First-principles data

| crystal | system | theory | remark | ¹⁷O isotropic hyperfine coupling constant [MHz] | ¹⁷O hyperfine principal value (smallest in magnitude) [MHz] | oxygen-17 principal hyperfine parameter A of intermediate magnitude [MHz] | principal ¹⁷O hyperfine coupling constant of largest magnitude [MHz] |
|---|---|---|---|---|---|---|---|
| low-density amorphous InGaZnO4 (5.53 g/cm³) | O atom (neighbours In at 2.07 Å (which has 4 O), In at 2.13 Å (5 O), In at 2.13 Å (5 O); 2.58 Å from the defect) at an O vacancy with one H 3.2 Å away (charge 0; as H on metal; the missing O was bonded to 3 In and 1 Ga; the metals nearest to the vacant site are In at 1.9 Å, Zn at 2.1 Å, In at 2.3 Å, Ga at 3.0 Å and Ga at 3.5 Å) | HSE06 on r2SCAN geometries | not checked against measurements; a learned potential made the glass; this form is never the stable one in HSE06 | -103 | -91.0 | -92.0 | -125 |